First-principles data

Li7Fe4Co4As8 (Pmm2) was studied in r²SCAN (remark: the magnetic order is undecided), where its magnetization M equals 0.00 Bohr magnetons per atom.

Sr2Ti2AsF5 (P21) was studied in r2SCAN+U, where its density equals 4.54 g/cm3, its energy relative to competing phases equals -105 meV/atom and its total density of states (TDOS) at EF equals 0.11 per eV per atom.

Within r2SCAN+U, CuMgO2 (I41/amd) is found to have a K0 of 156 GPa.

In experiments on MgAl2O4 (spinel, Fd-3m), the formation enthalpy is -2299.3 kJ/mol, or -3.4044 eV/atom (298 K). Within r²SCAN, MgAl2O4 (I-4) is found to have an E_form of -3.10 eV per atom.

ScInSb2 (P63/mmc) was studied in r2SCAN+rVV10, where its magnetization M equals 0.00 Bohr magnetons per atom.

Within r2SCAN+rVV10, OsTe2Cl12 (P-1) is found to have a density of 3.62 g/cm3, an energy relative to competing phases of 2 meV/atom and a crystal binding energy relative to isolated atoms of 2.72 eV per atom.

orthorhombic perovskite ScVO3 was studied in r²SCAN, where its shear modulus of elasticity equals 76 GPa and its Young's modulus equals 203 GPa.

LiSiBO4 (Pc) was studied in DD-r2SCANH, where its Eg^dir − Eg (DD-r2SCANH) equals 0.14 eV.

CsBeVS3 (P63/mmc) was studied in r²SCAN, where its density equals 3.72 g/cm3, its energy relative to competing phases equals 229 meV/atom and its crystal binding energy relative to isolated atoms equals 4.11 eV per atom.

Y4Zr4O5N4I6 (Immm) was studied in r2SCAN+rVV10, where its E_form equals -2.53 eV per atom.

Ba2MnAlN3 (P21) was studied in r²SCAN, where its V/N equals 18.5 Å3/atom.

Ni3TiO5 (Cm) was studied in r2SCAN+U, where its E_form equals -1.86 eV per atom.